crystal, system, method, mean Born effective charge of B (perpendicular to c) [e], mean Born effective charge of B (along c) [e], mean Born effective charge of Al (perpendicular to c) [e], mean Born effective charge of Al (along c) [e], mean Born effective charge of N (perpendicular to c) [e], mean Born effective charge of N (along c) [e]
"B-doped wurtzite AlN with B on 25% of cation sites, filling adjacent (0001) planes one after another", "stress-free, Al36B12N48 cell", r2SCAN+rVV10, 2.11, 2.07, 2.56, 2.81, -2.45, -2.62